First-principles data

| Crystal | Symmetry | System | Method | Remark | Result |
|---|---|---|---|---|---|
| orthorhombic ordered Mg<sub>0.375</sub>Zn<sub>0.625</sub>O | Amm2 | Ni<sub>Zn</sub> (site 1 of 3), 20% Ni doping | DFT-LDA | - | cell spin magnetic moment 2.004 μB; highest spin moment of any atom 1.466 μB |
| Hg3Zn2CdS3Se3 | P31m | neutral Hg-on-Se antisite, 36-atom cell | PBE0 | - | theoretical width of the largest electronic gap close to E<sub>F</sub> 1.356 eV; theoretical E<sub>LUMO</sub> − E<sub>HOMO</sub> 1.356 eV |
| monoclinic ordered InTe<sub>0.25</sub>Se<sub>0.5</sub>S<sub>0.25</sub> | Pm | - | RPBE | doubtful: it includes the strain energy of another functional's geometry | alloy formation enthalpy from the Pm parent compounds In<sub>4</sub>Se<sub>3</sub>S and In<sub>4</sub>Te<sub>3</sub>S 6.855 meV atom⁻¹ |
| GeSb2S4 | - | sheet | PBE0@PBE | doubtful | electron affinity (EA) 5.42 eV |